| Crystal | Space group | System | Method | Remark | Result | experiment |
|---|---|---|---|---|---|---|
| tetragonal La3ZnN3 | P4/mmm, #123 | - | HSEsol | - | average DOS within approximately ±0.2 eV of the Fermi level 0.325 states/eV per atom | - |
| black phosphorus (P) | - | +3% shear, axes [100] and [001] | r2SCAN+D3(BJ) | - | average DOS within approximately ±0.2 eV of the Fermi level 0.016 states/eV per atom; strain energy 3.541 meV per atom; shear component of the stress tensor 1.945 GPa | - |
| tetragonal MnCoS2 | P-4m2, #115 | - | LAK | - | average DOS within approximately ±0.2 eV of the Fermi level 0.493 states/eV per atom; ⟨v_F⟩ 2.662 10⁵ m/s | - |
| cubic NiZnGaAl | F-43m, #216 | - | optB88-vdW | - | average DOS within approximately ±0.2 eV of the Fermi level 0.573 states/eV per atom; ⟨v_F⟩ 6.901 10⁵ m/s | - |
| cubic tantalum carbide | - | +1.5% [111] uniaxial strain | DFT (PBEsol) | - | average DOS within approximately ±0.2 eV of the Fermi level 0.311 states/eV per atom; ⟨v_F⟩ 9.504 10⁵ m/s; strain energy 3.237 meV per atom; stress along the uniaxial loading direction (positive for tension) 6.546 GPa | - |
| rhombohedral BaSrPdGa | R3m, #160 | at 6 GPa | hybrid DFT (HSE06) | - | average DOS within approximately ±0.2 eV of the Fermi level 0.638 states/eV per atom; ⟨v_F⟩ 3.905 10⁵ m/s | - |
| monoclinic NbAl5 | Cm, #8 | - | DFT (LDA) | - | average DOS within approximately ±0.2 eV of the Fermi level 0.388 states/eV per atom | - |
| cubic Hf2RuRh | Fm-3m, #225 | - | SCAN | - | average DOS within approximately ±0.2 eV of the Fermi level 0.727 states/eV per atom | - |
| CuGaAl | F-43m | - | vdW-DF3-opt2 | - | average DOS within approximately ±0.2 eV of the Fermi level 0.290 states/eV per atom; ⟨v_F⟩ 11.60 10⁵ m/s | - |
| In2GaNSb2 | P3m1 | +1.5% biaxial strain in the (11-20) plane | HSEsol | - | average DOS within approximately ±0.2 eV of the Fermi level 0.127 states/eV per atom | - |
| tetragonal lead dioxide (PbO2) | I41/amd, #141 | - | DFT (LDA) | - | average DOS within approximately ±0.2 eV of the Fermi level 0.484 states/eV per atom | - |
| cubic YZn4Ag | F-43m, #216 | - | hybrid DFT (HSE06) | - | average DOS within approximately ±0.2 eV of the Fermi level 0.457 states/eV per atom | - |
| rhombohedral CuGeSbTe | R3m, #160 | - | v2-sregTM | - | average DOS within approximately ±0.2 eV of the Fermi level 0.197 states/eV per atom; ⟨v_F⟩ 4.870 10⁵ m/s | - |
| B3AlPSb3 | R3m | - | vdW-DF-cx | - | average DOS within approximately ±0.2 eV of the Fermi level 0.198 states/eV per atom | - |
| tetragonal Sc2Ag4Cu2B | I4/mmm, #139 | at the lattice parameters of Sc2Rh4Cu2B | MS1 | - | average DOS within approximately ±0.2 eV of the Fermi level 0.590 states/eV per atom | - |
| trigonal nickel diselenide (NiSe2) | P-3m1, #164 | - | SG4 | - | average DOS within approximately ±0.2 eV of the Fermi level 0.483 states/eV per atom; ⟨v_F⟩ 4.994 10⁵ m/s | - |
| tetragonal Pt2Cu5Ni | I4/mmm, #139 | under biaxial strain of +2% in the (100) plane | DFT (r2SCAN) | doubtful: the average over energy may be far from the value at the Fermi level itself, and can even change the other way | average DOS within approximately ±0.2 eV of the Fermi level 0.651 states/eV per atom | - |
| CaZn2GaAl | Imm2 | on the lattice of LaZn2GaAl | HSE12+SOC | - | average DOS within approximately ±0.2 eV of the Fermi level 0.273 states/eV per atom | - |
| Ta4V3 | P6/mmm | - | DFT (PBEsol) | - | average DOS within approximately ±0.2 eV of the Fermi level 1.037 states/eV per atom; isotropic shear modulus μ (Hill approximation) 62.75 GPa; isotropic Young's modulus in the Voigt–Reuss–Hill (VRH) scheme 170.9 GPa; C11 273.8 GPa; C12 174.9 GPa; C13 153.4 GPa | - |
| monoclinic Mn2Fe | C2/c, #15 | - | DFT (r2SCAN) | - | average DOS within approximately ±0.2 eV of the Fermi level 1.004 states/eV per atom; isotropic shear modulus μ (Hill approximation) 160.6 GPa; isotropic Young's modulus in the Voigt–Reuss–Hill (VRH) scheme 411.7 GPa; VRH Poisson's ratio 0.282; polycrystalline P-wave velocity 7.673 km s⁻¹; aggregate shear-wave velocity V_S 4.228 km s⁻¹ | - |
| monoclinic Ni3Sn4 | C2/m, #12 | at 10 GPa | DFT (PBEsol) | - | average DOS within approximately ±0.2 eV of the Fermi level 0.368 states/eV per atom | - |
| W3Te | Pm-3n | on the lattice of Nb3Te | r2SCAN+SOC | - | average DOS within approximately ±0.2 eV of the Fermi level 0.647 states/eV per atom | - |
| orthorhombic W2Ru2CN | Imm2, #44 | at the lattice parameters of Ti2Ru2CN | DFT (LDA) | - | average DOS within approximately ±0.2 eV of the Fermi level 0.626 states/eV per atom | - |
| hexagonal LaY3 | P-6m2, #187 | - | vdW-DF2 | - | average DOS within approximately ±0.2 eV of the Fermi level 2.046 states/eV per atom; ⟨v_F⟩ 2.010 10⁵ m/s | - |
| trigonal RuNi | P3m1, #156 | - | r2SCAN+rVV10 | - | average DOS within approximately ±0.2 eV of the Fermi level 1.403 states/eV per atom | - |
| cubic gold (Au) | Fm-3m, #225 | +3% uniaxial deformation along [110], cell otherwise fixed | AM05 | - | average DOS within approximately ±0.2 eV of the Fermi level 0.288 states/eV per atom; ⟨v_F⟩ 13.30 10⁵ m/s; polarization-averaged intraband plasma energy 8.837 eV; direction-averaged ρλ 8.505 10⁻¹⁶ Ω m²; stress along the uniaxial loading direction (positive for tension) 5.700 GPa | unstrained Au (Fm-3m): plasma energy 9.03 eV |
| tetragonal Nb4Mn | I4/m, #87 | - | MS-PBEl | - | average DOS within approximately ±0.2 eV of the Fermi level 0.897 states/eV per atom | - |
| tetragonal Pt2MgGa | P4/mmm, #123 | - | HISS+SOC | - | average DOS within approximately ±0.2 eV of the Fermi level 0.187 states/eV per atom; ⟨v_F⟩ 9.963 10⁵ m/s | - |
| tetragonal Sc3Pt2Zn | P4/mmm, #123 | - | hybrid DFT (HSE06) | doubtful | average DOS within approximately ±0.2 eV of the Fermi level 0.374 states/eV per atom | - |
| cubic YPt4In | F-43m, #216 | - | vdW-DF-cx | - | average DOS within approximately ±0.2 eV of the Fermi level 0.560 states/eV per atom | - |
| monoclinic Ti4MoWC4 | Pm, #6 | +1.5% (001) biaxial strain, out-of-plane dimension fixed | optB86b-vdW | - | average DOS within approximately ±0.2 eV of the Fermi level 0.414 states/eV per atom | - |
| tetragonal MnFe2ZnN | P4/mmm, #123 | - | hybrid DFT (HSE06) | - | average DOS within approximately ±0.2 eV of the Fermi level 0.273 states/eV per atom; spin polarisation of the electronic states near the Fermi level -58.66 %; largest atomic spin magnetic moment 3.494 Bohr magnetons | - |